At the a hydrogen-like model (on r2SCAN+rVV10's band mass) level, the Ca_i defect in Cd5Se4Te [P3m1] (remark: a hydrogen-like estimate) shows a donor energy level below the bottom of the conduction band of 0.02 eV and an ionization energy of the deepest defect level, measured from the nearer band edge of 0.07 eV.